Calculated properties

Compound & Symmetry & Case & Method & Remark & Result \\
\hline
the reaction Rh(EtCp)(cod)* → Rh(cyclo[C(CHCH3)CHCHCHCH])(cod)* + H* on Rh(211) precovered with 7.3 CO per nm² & - & 1.78 nm² cell, cod: 1,5-cyclooctadiene & rev-vdW-DF2 & the barrier may be too high, as the path starts above the reactants' lowest state & transition-state C–H bond length for the bond being broken 1.46 Å; imaginary frequency of the transition state (magnitude, rigid slab) 515 cm^-1; transition-state net Bader charge of the adsorbate 0.48 e; ZPVE correction to the forward barrier height -0.22 eV \\
Janus monolayer of SnS-type SiGeTe$_2$ with the SiTe half above and the GeTe half below & - & energy-minimized from a polar starting model & r2SCAN+rVV10 & not checked against measurements; the polarization's branch is taken from another method; another form is lower than the polar one & in-plane polarization P_2D 427 pC/m; effective charge from the dipole moment per metal atom divided by its polar displacement 6.8 e \\
monoclinic ZrO2 & P21/c & Nb on Zr's site next to Sr on Zr's site, charge -2, spin 1/2, about C1 symmetry, nucleus: O with 3 Zr at 2.07 to 2.34 Å and 1 Nb at 2.29 Å, 2.29 Å from the atom with the most spin & HSE06 & - & principal component of A(¹⁷O) with the smallest absolute value 1.40 MHz; oxygen-17 hyperfine interaction tensor eigenvalue with the middle absolute value 3.15 MHz; ¹⁷O HFC principal value A$_{ii}$ (greatest in magnitude) -6.46 MHz; core-polarization contribution to the ¹⁷O isotropic hyperfine coupling constant 0.95 MHz \\
splitting of surface-bound CH$_3$C(CH$_2$)NC(CH$_2$)NCH(CH$_2$)CH$_2$ into surface-bound CH$_2$CH(CH$_2$)NC(CH$_2$)NC(CH$_2$)CH$_2$ and one hydrogen adatom on the nickel/silicon-terminated (010) face of NiSi (b the shortest axis, c the longest) & - & - & r2SCAN+rVV10//rev-vdW-DF2 & not checked against measurements & reaction energy with each species adsorbed separately -0.32 eV \\
Ti$_2$AlC & P6$_3$/mmc & Be atom occupying a C lattice site (BeC) & r2SCAN & not checked against measurements & Be impurity formation energy, referenced to bulk Be and diamond 4.53 eV \\
OH-terminated amorphous SiO$_2$ (4.1 OH nm⁻²) & - & Cl atom (in Cl2Sn; bonded to Sn; one of 2 alike) of the adsorbed product of the step O-H* + O-SnCl3* → (O)2SnCl2* + HCl (earlier: SnCl4 binds at O-H and loses Cl as HCl), areal coverage of 0.69 per square nanometer & r2SCAN ΔSCF on r2SCAN+rVV10 geometries & not checked against measurements; one small patch, and a learned potential made the glass; the surface is metastable, as it has a lower form; the product may have lower forms & Cl 2p3/2 binding energy shift relative to Cl bonded to Sn in gas-phase SnCl$_4$ -0.63 eV; Cl 2p3/2 CLS in the initial-state approximation, relative to Cl bonded to Sn in isolated SnCl$_4$ molecules 0.05 eV; Cl 2p3/2 BE shift due to final-state effects, referenced to Cl bound to Sn in SnCl$_4$ vapor -0.68 eV \\
hydroxylated m-HfO$_2$(-111) with terminal and bridging OH coverages of 2.3 and 2.3 nm⁻² & - & surface O atom (bonded to 2 Hf, and to Cu of the adsorbate; 0.7 Å below the adsorbate-free surface's top heavy atom) beside the adsorbed product of the step O-H* + Cu(hfac)(vtms) → O-Cu(vtms)* + Hhfac (vtms = vinyltrimethylsilane), areal coverage of 0.76 per square nanometer & HSE06 ΔSCF on r2SCAN+rVV10 geometries & its lab check passed, but had no case like this; the product may have lower forms; less sure, as electrons probably drifted into a level that the hole pulls down & O 1s BE (vs. E$_{vac}$ of the adsorbate-free surface, one-point calibration to experiment) 534.81 eV; O 1s chemical shift referenced to the substrate's own O 1s line -0.39 eV \\
molybdenum mononitride & Pnma & La atom occupying a Mo lattice site (LaMo) & RPBE on r2SCAN geometries & not checked against measurements; the perfect host can distort, which makes this less sure & defect formation energy of dissolved La, chemical potentials fixed by bulk La and bulk Mo 1.60 eV \\
near-interface V_Si-H defect at SiO$_2$ on the polar faces of 4H-SiC & - & 4H-SiC(0001) Si-face/SiO$_2$, interface no. 1, 0.7 Å on the semiconductor side & HSE06 & one site in one model; the passivant doesn't stay bonded at the defect; the defect moves or rebonds away from this site; its depth differs with its charge; this method missed its lab check & isotropic C-13 hyperfine coupling of the atom with the most spin at charge state +2 103.2 MHz \\
F-terminated Si(100)-(2×1) (one F per dimer atom) & - & O atom (bonded to C and Al, and to Si of the surface) of intact adsorbed AlMe2(OiPr), areal coverage of 0.85 per square nanometer & HSE06 ΔSCF on r2SCAN+rVV10 geometries & its lab check passed, but had no case like this; at best metastable, as a reacted form is lower & O 1s BE (vs. E$_{vac}$ of the adsorbate-free surface, one-point calibration to experiment) 538.93 eV \\
wet-etch step in which HF in water breaks the Si-Ge bond of the SiGe cluster model SiH(GeH$_3$)F-GeH$_3$ & - & explicit solvation by 3 further H2O, 1 mol dm⁻³ etchant, by an associative mechanism & ωB97M-V/C-PCM//B3LYP-D4 & this method missed its lab check; ωB97M-V's barriers for Ge and SiGe are far above those from measured etch rates & overall free-energy barrier ΔG‡ (25 °C, largest climb from the reactants or any earlier minimum) 89.0 kJ mol⁻¹; log10 of the pseudo-first-order Eyring rate constant per bond in s⁻¹ at 25 °C and 1 mol/L etchant -2.8 \\
amorphous oxide with a metal composition of In:Ga:Zn = 2:2:1 & - & O atom (neighbours Zn at 2.05 Å (which has 4 O), In at 2.14 Å (6 O), In at 2.15 Å (5 O), In at 2.18 Å (6 O)), defect-free quenched configuration #8, spectral broadening 1 eV, measured ZnO peak used as the energy calibration standard & r2SCAN with a full core hole & such values missed their lab check; a learned potential made the glass & onset energy of the oxygen K-edge NEXAFS spectrum at the 0.25 Mb level 531.79 eV; center of mass of the O K-edge XAS spectrum between 528 and 548 eV 538.32 eV; oxygen K-edge absorption peak energy (1st of 2 peaks) 533.8 eV; position of the 2nd of 2 oxygen K-edge absorption peaks 539.1 eV \\
SiH2CH3 adsorbed on Si-terminated Mo3Si(110) precovered with 3.7 PF3 per nm² & - & 1.35 nm² cell & rev-vdW-DF2 & the layer rearranges into a higher form than its reference, and a lower one may exist & q$_{Bader}$(ads) -0.13 e; work function change upon adsorption, ΔΦ -0.43 eV; highest-frequency harmonic mode of the adsorbate 3046 cm^-1 \\
aluminum arsenide & F-43m & primary Al recoil, PKA coordinated by 4 As, 144-atom supercell, 0 K, recoil direction [-1 0.15 0.55], 46° from the direction to a bonded neighbor, impact parameter 1.1 Å with the As atom 4.6 Å ahead & r2SCAN molecular dynamics & not checked against measurements; from the kinematics of one head-on collision with a free atom & kinematic threshold energy E$_{th}$ of incident H ions for any lasting lattice damage 205 eV; kinematic threshold energy E$_{th}$ of incident He ions for any lasting lattice damage 63.1 eV; kinematic threshold energy E$_{th}$ of incident B ions for any lasting lattice damage 34.8 eV; kinematic threshold energy E$_{th}$ of incident F ions for any lasting lattice damage 29.3 eV; kinematic threshold energy E$_{th}$ of incident Ar ions for any lasting lattice damage 29.5 eV; kinematic threshold energy E$_{th}$ of incident As ions for any lasting lattice damage 36.5 eV \\
clean W(100) & - & one impact of a neutral 8 eV He atom, normal incidence, impact parameter 1.87 Å to a topmost W and 0.60 Å to a second W 1.5 Å below the top, T = 0 K & PBEsol molecular dynamics & not checked against measurements; the slab relaxed to another structure in this functional; one trajectory, not a mean & number of unhealed bond breaks in the slab 0.00 \\
rhodium aluminide & Pm-3m & Sb atom occupying a Rh lattice site (SbRh) & r2SCAN & not checked against measurements; may not be converged with the cell's size & defect formation energy of dissolved Sb, chemical potentials fixed by bulk Sb and bulk Rh 5.71 eV \\